First-principles data

Formula; Space group; Theory; Remark; Result
rhombohedral perovskite CsGeCl3; -; r²SCAN; -; atomic volume 32.6 Å³/atom
ZnMn3Fe2O8; Imm2, no. 44; r2SCAN+U; -; magnetic moment 0.36 μB/atom
RbFe(SeO4)2; P321, no. 150; r2SCAN+U; the magnetic order is undecided; magnetic moment 0.42 μB/atom
calcite LuBO3; R-3c, no. 167; GGA-PBEsol; -; magnetic moment 0.00 μB/atom